DFT results

## InGa3Al2P2As4 (P1)
optB88-vdW results
remark: doubtful: it includes the strain energy of another functional's geometry
Ga2AlPAs2–In2AlPAs2 mixing energy (Cm endmembers as reference): 8.644 meV per atom

## monoclinic AlAs2GaInP (Cm)
optB88-vdW results
remark: doubtful: it includes the strain energy of another functional's geometry
Ga2AlPAs2–In2AlPAs2 mixing energy (Cm endmembers as reference): 1.685 meV per atom